Simulation summary

When trigonal K₉Te₃HF₂ (space group P-3m1) is calculated with PBE0 (remark: doubtful: it includes the strain energy of another functional's geometry), the ΔH_mix relative to K₃TeF (Pm-3m) and K₃TeH (Pm-3m) is -0.349 meV atom⁻¹.